When TiSiN2O [No. 4] is calculated with GW (G0W0@PBE), the calculated bandgap is 4.16 eV.
When the (100) surface of TiPdSi2 [Pmn21] (7.8 Å film) is calculated with PBE, the work function Φ is 4.48 eV.